DFT results

## hexagonal Ti₆MnSn₂ (P6̄2m)
DFT-r2SCAN results
mass density: 6.06 g/cm3
energy relative to competing phases: 51 meV atom⁻¹
cohesive energy: 4.47 eV atom⁻¹
total DOS at the Fermi energy: 0.64 per eV per atom

## orthorhombic LuSc₃O₆ (Ibca)
DFT-r2SCAN results
mass density: 5.44 g/cm3
energy relative to competing phases: 12 meV atom⁻¹
cohesive energy: 7.19 eV atom⁻¹

## orthorhombic Sc₂AlN₃ (Cmc2₁)
DFT-r2SCAN results
mass density: 4.02 g/cm3
energy relative to competing phases: 57 meV atom⁻¹
cohesive energy: 6.27 eV atom⁻¹

## orthorhombic NbVO₅ (Pnma)
DFT-r2SCAN results
mass density: 3.22 g/cm3
energy relative to competing phases: -35 meV atom⁻¹
cohesive energy: 6.33 eV atom⁻¹

## triclinic Ga₂SiO₅ (P1̄)
DFT-r2SCAN results
mass density: 5.12 g/cm3
energy relative to competing phases: 25 meV atom⁻¹
cohesive energy: 5.48 eV atom⁻¹

## Ba2Mn2Fe7GaO16 (Pc)
r2SCAN+U results
mass density: 5.15 g/cm3
energy relative to competing phases: 53 meV atom⁻¹

## monoclinic CaLa₂IrO₆ (P2₁/c)
DFT-r2SCAN results
mass density: 7.32 g/cm3
energy relative to competing phases: 15 meV atom⁻¹
cohesive energy: 6.21 eV atom⁻¹

## monoclinic NaFeB₂O₆ (C2/c)
DFT-r2SCAN results
mass density: 3.94 g/cm3
energy relative to competing phases: 127 meV atom⁻¹
cohesive energy: 5.47 eV atom⁻¹

## monoclinic V₁₁Mn₈Al₅ (C2/m)
DFT-PBEsol results
mass density: 6.38 g/cm3
energy relative to competing phases: 103 meV atom⁻¹
total DOS at the Fermi energy: 0.81 per eV per atom

## orthorhombic BaAu₂GeS₄ (Pban)
DFT-r2SCAN results
mass density: 5.72 g/cm3
energy relative to competing phases: 32 meV atom⁻¹
cohesive energy: 3.93 eV atom⁻¹

## trigonal Ge₂Sb₄Te₃ (P3̄m1)
r2SCAN+D4 results
mass density: 5.96 g/cm3
energy relative to competing phases: 51 meV atom⁻¹
total DOS at the Fermi energy: 0.03 per eV per atom

## tetragonal LiCuMgSnSe₄ (I4̄)
r2SCAN+rVV10 results
mass density: 4.51 g/cm3
cohesive energy: 3.57 eV atom⁻¹

## trigonal ScSn₃Bi₅ (P3m1)
r2SCAN+rVV10 results
mass density: 7.91 g/cm3
energy relative to competing phases: 95 meV atom⁻¹
cohesive energy: 3.14 eV atom⁻¹
total DOS at the Fermi energy: 0.33 per eV per atom

## Mn2Al (I4/mmm)
DFT-r2SCAN results
mass density: 5.61 g/cm3
energy relative to competing phases: 38 meV atom⁻¹
cohesive energy: 3.54 eV atom⁻¹
total DOS at the Fermi energy: 0.77 per eV per atom

## trigonal Pd₂PtCuHg₂ (P3m1)
DFT-r2SCAN results
mass density: 14.89 g/cm3
energy relative to competing phases: 93 meV atom⁻¹
cohesive energy: 3.24 eV atom⁻¹
total DOS at the Fermi energy: 0.39 per eV per atom

## orthorhombic Ag₂OF (Pnna)
DFT-r2SCAN results
mass density: 7.21 g/cm3
energy relative to competing phases: 0 meV atom⁻¹
cohesive energy: 3.02 eV atom⁻¹
total DOS at the Fermi energy: 0.06 per eV per atom

## GeV2Se5 (C2/m)
r2SCAN+rVV10 results
mass density: 5.32 g/cm3
energy relative to competing phases: 50 meV atom⁻¹
cohesive energy: 4.12 eV atom⁻¹

## monoclinic Ag₂Fe₂ZrO₅ (C2/m)
r2SCAN+U results
mass density: 6.07 g/cm3
energy relative to competing phases: 101 meV atom⁻¹
total DOS at the Fermi energy: 0.06 per eV per atom

## rhombohedral AgHgSe₂ (R3̄m)
r2SCAN+rVV10 results
mass density: 8.96 g/cm3
cohesive energy: 2.42 eV atom⁻¹
total DOS at the Fermi energy: 0.512 per eV per atom

## Na-ordered P2-NaCo2O4 (Pmmn)
r2SCAN+U results
mass density: 4.52 g/cm3
energy relative to competing phases: -8 meV atom⁻¹

## SnV2O5 (Cc)
r2SCAN+U+rVV10 results
mass density: 5.61 g/cm3
energy relative to competing phases: 53 meV atom⁻¹

## orthorhombic BiPtO₄ (Pna2₁)
r2SCAN+rVV10 results
mass density: 10.49 g/cm3
energy relative to competing phases: 103 meV atom⁻¹
cohesive energy: 4.24 eV atom⁻¹
total DOS at the Fermi energy: 0.33 per eV per atom

## hexagonal SrCoSc₂S₆ (P6₃/mcm)
DFT-r2SCAN results
mass density: 2.91 g/cm3
energy relative to competing phases: 162 meV atom⁻¹
cohesive energy: 4.82 eV atom⁻¹

## triclinic Cu₄AuPO₄ (P1̄)
r2SCAN+rVV10 results
mass density: 7.53 g/cm3
energy relative to competing phases: 36 meV atom⁻¹
cohesive energy: 4.62 eV atom⁻¹
total DOS at the Fermi energy: 0.10 per eV per atom